Relaxed structures from a DFT study of a Si vacancy near the interface of HfO2/SiO2 on Si(110)

They can include metastable forms and reference structures, such as a clean host or a free molecule. Learned potentials proposed many of the starting structures, and made any amorphous part.

A periodic cell (H8Hf68O260Si243, charge -1, net moment 1 μB), relaxed in HSE06:
579
Lattice="10.8885 11.549 0 -10.8885 11.549 0 -0.6497 0.8591 35.8661" pbc="T T T"
Si 2.548 5.903 0.136
Si 6.767 8.043 0.248
Si 2.421 17.429 0.2
Si 1.242 7.903 0.316
Si -4.107 7.989 0.319
Si -8.327 9.893 0.279
Si 2.57 9.884 0.254
Si -2.856 17.588 0.288
Si 1.192 19.485 0.344
Si -2.778 6.021 0.37
Si -2.957 10.076 0.368
Si 7.972 10.089 0.363
Si -4.122 15.554 0.381
Si 6.83 15.56 0.42
Si -4.367 11.965 0.545
Si -2.769 13.643 0.526
Si -8.267 13.741 0.531
Si 2.639 13.71 0.504
Si -9.609 11.825 0.611
Si 1.266 11.805 0.564
Si 6.618 12.003 0.605
Si 8.243 13.698 0.632
Si 1.145 15.508 0.566
Si 1.22 4.055 0.652
Si 3.845 6.047 2.101
Si 5.311 7.899 2.112
Si 3.955 17.537 2.103
Si -5.552 7.929 2.211
Si -6.969 9.824 2.242
Si 3.938 9.82 2.209
Si -1.436 6.009 2.349
Si -0.106 7.964 2.28
Si -1.526 9.881 2.282
Si 5.383 15.645 2.308
Si -5.572 15.725 2.266
Si -1.548 17.559 2.286
Si -0.155 19.497 2.304
Si -1.536 21.444 2.31
Si -5.69 11.792 2.421
Si -0.107 11.756 2.448
Si 5.22 11.784 2.417
Si -1.444 13.677 2.429
Si -6.915 13.784 2.426
Si 3.968 13.752 2.414
Si -0.094 0.229 2.493
Si -1.263 2.265 2.538
Si -0.186 15.634 2.454
Si 0.119 4.25 2.685
Si 6.558 7.873 4.123
Si 2.603 17.557 4.123
Si -2.833 6.009 4.238
Si -4.237 7.897 4.183
Si 1.244 7.883 4.183
Si -8.303 9.829 4.212
Si -2.867 9.817 4.217
Si 2.582 9.798 4.164
Si 7.967 9.79 4.222
Si 6.683 11.759 4.249
Si -4.262 15.636 4.213
Si -2.901 17.552 4.208
Si 1.205 19.469 4.221
Si -4.227 11.736 4.253
Si 1.262 11.742 4.295
Si -9.608 11.791 4.335
Si -2.914 13.692 4.257
Si 2.549 13.722 4.279
Si 8.045 13.7 4.277
Si -8.293 13.775 4.333
Si 6.7 15.638 4.251
Si 1.217 15.658 4.311
Si 1.591 4.36 4.634
Si 3.548 5.706 5.941
Si 5.052 7.711 5.949
Si -5.592 7.87 6.106
Si -0.109 7.891 6.119
Si -6.94 9.786 6.138
Si -1.507 9.801 6.146
Si 3.925 9.775 6.092
Si -0.162 11.743 6.146
Si 5.288 11.72 6.133
Si -5.659 15.582 6.115
Si 5.299 15.595 6.14
Si -1.541 17.537 6.128
Si 3.928 17.512 6.098
Si -0.154 19.44 6.147
Si -1.543 21.349 6.137
Si -1.479 2.145 6.198
Si -1.487 5.986 6.167
Si -5.577 11.697 6.166
Si 10.722 11.735 6.167
Si -6.916 13.613 6.2
Si -1.524 13.68 6.168
Si 3.944 13.666 6.159
Si -0.171 15.621 6.214
Si -0.099 4.078 6.277
Si 6.471 7.801 7.911
Si -2.887 5.969 8.049
Si -4.267 7.874 8.038
Si 7.894 9.739 8.006
Si 2.58 9.803 8.04
Si -9.67 11.72 8.039
Si 1.227 11.731 8.017
Si -4.288 15.593 8.038
Si -2.938 17.52 8.015
Si 2.538 5.908 8.084
Si 1.23 7.879 8.052
Si -8.307 9.805 8.066
Si -2.897 9.79 8.065
Si -4.24 11.727 8.079
Si 6.629 11.735 8.051
Si -8.32 13.654 8.094
Si -2.905 13.675 8.087
Si 2.572 13.67 8.069
Si 8.008 13.666 8.105
Si 1.206 15.59 8.131
Si 6.645 15.588 8.066
Si 2.578 17.502 8.06
Si 1.223 19.438 8.056
Si 1.18 4.01 8.236
Si -1.477 5.978 9.918
Si 5.221 7.858 9.914
Si -0.198 11.717 9.851
Si -1.505 17.532 9.88
Si -1.596 21.317 9.929
Si -0.233 23.234 9.851
Si -1.508 2.089 10.031
Si 3.899 5.905 10.027
Si -5.643 7.87 9.952
Si -0.137 7.898 9.959
Si -6.983 9.808 10.029
Si -1.53 9.797 9.973
Si 3.899 9.809 10.007
Si -5.622 11.732 9.982
Si 5.258 11.736 9.961
Si -7.003 13.659 10.035
Si -1.497 13.661 9.995
Si 3.888 13.673 10.017
Si -5.596 15.555 9.995
Si 5.303 15.564 10
Si 3.911 17.467 10.026
Si -0.161 19.445 9.95
Si -0.195 4.035 10.13
Si -0.179 15.612 10.052
Si 6.678 7.858 11.745
Si -9.799 11.7 11.736
Si 1.112 11.719 11.737
Si -2.81 5.986 11.801
Si -4.193 7.865 11.781
Si 6.643 11.745 11.844
Si 2.357 13.706 11.841
Si -4.047 15.553 11.789
Si 6.846 15.558 11.799
Si -2.82 17.532 11.778
Si 1.236 7.847 11.869
Si -2.859 9.808 11.927
Si 2.507 9.826 11.945
Si 8.007 9.8 11.913
Si -4.223 11.751 11.853
Si -8.542 13.685 11.851
Si 1.222 19.397 11.86
Si 2.531 5.916 11.984
Si -8.39 9.822 11.954
Si -2.79 13.593 11.963
Si 8.077 13.58 11.983
Si 2.531 17.475 11.975
Si 1.014 15.606 12.108
Si 1.02 4.043 12.154
Si -5.531 15.628 13.511
Si 5.36 15.638 13.519
Si -5.748 11.962 13.596
Si 5.129 11.963 13.595
Si -7.068 13.868 13.592
Si 3.823 13.881 13.59
Si -5.52 7.995 13.671
Si 5.365 7.991 13.652
Si -6.814 9.905 13.723
Si 4.074 9.903 13.724
Si -0.145 11.696 13.684
Si -0.158 23.241 13.687
Si -1.615 5.976 13.8
Si 4.062 5.986 13.787
Si -0.087 7.767 13.774
Si -1.41 9.671 13.824
Si -1.627 17.527 13.78
Si 4.056 17.542 13.788
Si -0.1 19.315 13.765
Si -1.424 21.218 13.812
Si -1.689 1.881 14.101
Si -0.457 3.969 14.148
Si -1.678 13.434 14.091
Si -0.461 15.526 14.127
O -9.686 11.845 14.662
O 1.214 11.847 14.66
H 5.853 12.207 14.843
H -2.597 6.19 14.899
O 6.337 8.328 14.935
H -5.05 12.195 14.862
H -2.614 17.733 14.876
O -4.561 8.334 14.962
O -7.602 14.312 15.123
O 3.283 14.321 15.12
O 0.817 7.79 15.182
O -5.263 15.484 15.18
O 5.622 15.498 15.188
O 0.802 19.339 15.175
O 3.506 5.458 15.281
O -2.154 9.32 15.262
O 3.497 17.014 15.281
O -2.16 20.871 15.256
O -7.062 9.695 15.352
O 3.832 9.678 15.353
O -2.65 13.014 15.386
O 8.231 13.009 15.398
O 0.221 15.768 15.641
O 0.227 4.206 15.66
Si -6.783 15.564 15.83
Si 4.1 15.573 15.832
Si -3.627 9.222 15.924
Si 7.254 9.216 15.914
O -4.041 10.783 16.117
O 6.835 10.776 16.113
Si -9.66 11.52 16.23
Si 1.241 11.521 16.227
O 0.415 10.14 16.376
O 0.404 21.687 16.375
Si 0.904 8.61 16.558
Si -3.271 12.13 16.617
Si 7.606 12.12 16.622
Si 0.896 20.158 16.552
Si -7.472 9.891 16.877
Si 3.426 9.889 16.878
O -8.218 11.331 16.918
O 2.686 11.331 16.91
O -10.397 12.682 17.012
O 0.508 12.684 17.01
Si -0.15 4.484 17.191
O 2.397 8.664 17.182
Si -0.153 16.036 17.177
O 2.39 20.211 17.17
O -3.707 8.485 17.345
O 7.168 8.476 17.333
O -1.51 16.914 17.347
O -1.504 5.367 17.354
O -6.841 15.457 17.421
O 4.041 15.462 17.422
O -4.349 12.966 17.519
O 6.531 12.956 17.526
O 8.779 11.64 17.635
O -2.098 11.655 17.633
O -0.067 8.018 17.677
O -0.071 19.565 17.673
O -0.481 3.152 18.038
O 1.037 5.244 17.99
O -0.478 14.701 18.021
O 1.03 16.794 17.982
O -6.391 9.902 18.082
O 4.505 9.904 18.085
Si 0.473 1.917 18.395
Si 0.477 13.471 18.392
O -3.844 5.884 18.644
O -3.848 17.43 18.641
Si -2.256 5.75 18.707
Si -2.26 17.296 18.701
O -8.96 13.854 19.002
O 1.93 13.862 19.003
Si -4.37 13.354 19.099
Si 6.516 13.35 19.105
O -1.912 7.324 19.159
Hf -4.037 7.939 19.173
Si -0.414 7.998 19.23
O -1.918 18.872 19.151
Hf -4.042 19.485 19.166
Si -0.419 19.543 19.226
O -3.585 14.72 19.337
O 7.3 14.718 19.338
Hf -7.239 15.261 19.334
Hf 3.65 15.263 19.336
Hf -1.765 11.134 19.484
Hf 9.119 11.129 19.486
O -0.108 1.005 19.637
Si 1.237 5.535 19.591
Si -6.668 9.485 19.643
Si 4.219 9.483 19.644
O -0.104 12.559 19.634
Si 1.231 17.081 19.584
O -6.116 7.911 19.668
O 4.769 7.909 19.664
O -5.877 13.606 19.742
O 5.01 13.605 19.749
O 2.822 5.563 19.816
O 2.816 17.108 19.811
O -3.168 9.626 19.871
O 7.712 9.623 19.867
O 0.58 6.977 19.98
O -0.513 9.437 19.962
O -3.619 12.168 19.961
O 7.267 12.166 19.968
O 0.574 18.523 19.976
O -0.519 20.981 19.962
O -1.901 4.984 20.088
O -8.153 9.803 20.133
O 2.733 9.804 20.131
O -1.904 16.537 20.085
O 0.566 4.367 20.474
O 0.559 15.916 20.471
O -5.879 16.332 20.498
O 5.01 16.338 20.5
Hf -3.902 4.555 20.721
O -5.648 10.139 20.707
O 5.234 10.133 20.716
Hf -3.903 16.104 20.719
O -4.193 6.724 21.011
O -4.197 18.272 21.009
Hf -9.278 13.007 21.064
Hf 1.611 13.011 21.065
O -7.89 14.493 21.12
O 2.999 14.496 21.123
Hf 4.487 6.645 21.416
Hf 4.491 18.198 21.421
O -1.853 11.293 21.523
O 9.032 11.284 21.526
Hf -3.974 10.769 21.587
Hf 6.91 10.762 21.59
O -7.717 12.03 21.793
O 3.172 12.032 21.794
Hf -0.798 4.658 21.922
Hf -0.8 16.222 21.922
O 3.089 7.97 22.021
O -10.169 11.199 21.984
O 0.721 11.201 21.984
Hf -6.3 13.652 21.972
Hf 4.588 13.653 21.977
O 3.09 19.52 22.025
O -1.346 7.46 22.099
Hf -8.405 9.998 22.142
Hf 2.486 9.999 22.141
O -4.503 14.613 22.058
O 6.386 14.614 22.06
O -1.349 18.993 22.1
Hf -0.896 9.442 22.229
Hf -0.901 20.98 22.227
O -2.816 5.032 22.516
O -2.823 16.58 22.517
O -3.101 9.217 22.586
O -5.232 12.007 22.621
O 5.656 12.005 22.622
O -3.101 20.757 22.584
O -1.446 2.88 22.698
O -1.441 14.443 22.701
O 1.01 2.157 22.815
O 3.396 5.58 22.789
Hf -3.155 7.13 22.805
O 1.012 13.707 22.817
O 3.398 17.133 22.792
Hf -3.162 18.673 22.81
O 0.947 8.786 22.94
O 0.944 20.331 22.938
O 0.512 5.554 22.982
O 0.519 17.104 22.983
O -5.283 7.403 23.1
O 5.601 7.398 23.102
Hf -0.753 12.437 23.235
Hf 10.137 12.427 23.234
Hf 1.779 6.978 23.446
Hf 1.78 18.529 23.451
O -7.132 14.443 23.712
O 3.752 14.448 23.715
Hf 7.572 14.453 23.749
O -7.106 10.021 23.759
O 3.781 10.018 23.761
Hf -3.316 14.463 23.75
O -1.099 10.502 23.889
O -2.657 12.538 23.876
O 8.232 12.527 23.885
O -1.099 22.04 23.886
O -4.911 16.234 24.453
O 5.971 16.236 24.451
Hf -6.877 16.392 24.528
Hf 4.008 16.394 24.532
Hf -6.011 8.493 24.622
Hf 4.876 8.489 24.624
O -4.609 10.125 24.63
O 6.279 10.122 24.625
Hf -5.923 11.679 24.573
Hf 4.966 11.675 24.574
O -2.56 6.72 24.745
Hf -8.979 13.847 24.731
Hf 1.908 13.851 24.734
O 3.332 7.109 24.828
O -4.836 13.42 24.803
O 6.047 13.42 24.795
O -2.56 18.268 24.752
O 3.331 18.663 24.832
O -10.691 12.699 25.003
O 0.195 12.709 25.005
O 2.092 4.279 25.261
O -7.76 12.329 25.251
O 3.13 12.332 25.252
O 2.086 15.832 25.266
O 0.693 6.805 25.352
Hf -2.615 10.536 25.411
Hf 8.275 10.535 25.407
O 0.688 18.353 25.36
O -2.948 3.521 25.645
O -2.942 15.071 25.649
Hf -3.746 5.449 26.01
O -5.029 7.089 25.998
O -1.21 9.194 25.984
Hf -3.744 16.995 26.019
O -5.028 18.635 26
O -1.203 20.748 25.989
Hf -1.089 7.321 26.109
Hf -1.092 18.875 26.118
O -1.99 12.023 26.465
O 8.9 12.015 26.471
O -6.388 9.231 26.592
O 4.502 9.23 26.596
O -5.644 11.807 26.632
O 5.251 11.811 26.634
O 3.898 5.414 26.652
Hf -4.447 13.894 26.747
Hf 6.429 13.904 26.74
O 3.89 16.966 26.656
Hf 1.758 5.68 26.8
Hf 1.754 17.231 26.806
O -9.287 13.603 26.878
O 1.599 13.609 26.883
Hf -10.983 12.073 27.049
Hf -0.098 12.085 27.049
O -3.53 9.867 27.082
O 7.355 9.854 27.07
O -6.478 14.115 27.209
O 4.401 14.123 27.205
O -2.304 6.135 27.315
O -2.305 17.686 27.327
O -9.156 10.839 27.377
O 1.731 10.846 27.364
Hf -7.639 12.355 27.41
Hf 3.249 12.358 27.408
O -4.655 15.821 27.415
O 6.222 15.833 27.406
Hf -6.435 7.34 27.462
Hf 4.457 7.338 27.466
O 0.15 4.682 27.558
O 2.444 7.545 27.605
O 0.147 16.235 27.577
O 2.441 19.096 27.61
Hf -5.182 10.213 27.915
Hf 5.712 10.208 27.917
O -0.128 7.426 27.971
O -0.13 18.977 27.982
Hf 1.115 9.052 28.261
Hf 1.116 20.596 28.281
Hf -6.487 15.737 28.435
Hf 4.399 15.741 28.441
O -0.422 1.767 28.473
O 2.463 4.557 28.467
O -0.495 10.469 28.484
O -4.051 13.163 28.507
O 6.821 13.209 28.512
O -0.427 13.327 28.474
O 2.461 16.111 28.475
O -0.494 22.014 28.496
Hf 1.039 3.053 28.697
Hf 1.036 14.609 28.708
O -5.551 8.509 28.93
O 5.349 8.504 28.936
Hf -1.117 5.684 28.974
O -6.605 11.44 29.01
O 4.286 11.443 29.006
Hf -1.119 17.237 28.99
O -5.986 17.615 29.032
O 4.899 17.621 29.034
O -8.254 13.386 29.256
O 2.635 13.392 29.258
O 8.031 11.304 29.638
O -2.623 4.615 29.709
O -2.829 11.295 29.689
O -2.63 16.182 29.735
Si -1.393 22.205 29.843
Si -1.354 10.664 29.857
Si -3.571 12.705 29.968
Si 7.31 12.717 29.958
O 0.197 4.361 30.112
O 1.751 8.998 30.058
O 0.197 15.911 30.138
O 1.742 20.516 30.084
O -6.214 14.845 30.334
O 4.668 14.856 30.349
O -1.697 20.74 30.346
O -1.61 9.203 30.396
O -1.179 6.755 30.628
Hf -5.524 7.241 30.64
Hf 5.354 7.226 30.647
Hf -6.786 12.693 30.592
Hf 4.105 12.696 30.585
O 8.34 13.742 30.628
O -2.559 13.754 30.632
O -1.165 18.316 30.644
O -0.448 11.531 30.865
O -4.862 12.457 30.896
O 6.029 12.464 30.896
O -0.518 23.053 30.892
O -3.665 7.615 31.019
Si -2.702 3.746 31.059
Si -2.718 15.302 31.078
O -3.675 19.116 31.064
Si -2.099 7.924 31.224
Si -2.114 19.471 31.226
O -6.892 8.415 31.375
O 3.977 8.393 31.369
Si 2.385 8.504 31.482
Si 2.404 20.049 31.504
O 0.44 2.325 31.593
O 0.437 13.89 31.643
Si 0.067 3.909 31.683
Si 0.056 15.47 31.712
Si -5.701 15.6 31.734
Si 5.21 15.613 31.738
O -6.059 17.147 31.704
O 4.859 17.162 31.71
O 1.746 7.068 31.86
O -4.102 15.461 31.88
O 6.808 15.468 31.865
O 1.814 18.602 31.92
O -1.482 4.092 32.088
O -7.588 11.786 32.127
O 3.303 11.793 32.118
Si -11.113 12.479 32.129
Si -0.209 12.473 32.138
O -1.497 15.646 32.108
O 1.13 4.665 32.622
O 2.002 9.534 32.649
O 1.108 16.23 32.668
O 2.006 21.077 32.669
O -1.902 8.301 32.78
O -6.46 14.675 32.845
O -1.881 19.899 32.766
O -1.588 12.682 32.944
O 4.482 14.701 32.878
O 9.316 12.756 32.968
Si 1.292 6.206 33.145
Si -8.605 11.044 33.145
Si 2.294 11.043 33.138
O -10.021 11.802 33.084
O 0.879 11.807 33.104
Si 1.302 17.764 33.194
O -0.183 6.582 33.651
O -0.166 18.194 33.669
Si -1.272 7.666 34.104
Si -1.29 19.249 34.1
O 2.307 6.441 34.387
Si -1.893 12.738 34.526
Si -6.516 14.644 34.48
Si 4.452 14.672 34.51
O 2.283 17.983 34.484
Si 9.038 12.784 34.556
O -8.152 10.964 34.707
O 2.766 10.964 34.692
O -2.421 6.902 34.939
H 5.264 8.893 34.889
O -2.666 11.369 34.936
O 8.254 11.416 34.939
O -2.717 14.073 34.937
O -2.44 18.452 34.897
H -5.632 8.758 34.977
O -0.556 8.822 34.975
O -5.835 13.272 35.023
O 8.253 14.127 35.023
O -8.05 14.657 34.979
O 2.911 14.656 34.994
O -5.738 15.988 34.959
O 5.21 16.029 34.993
O -0.602 20.399 35.008
O 5.184 13.338 35.072
O -0.41 1.301 35.236
O -0.463 12.862 35.226
H -0.433 16.191 35.282
H -0.529 4.704 35.53
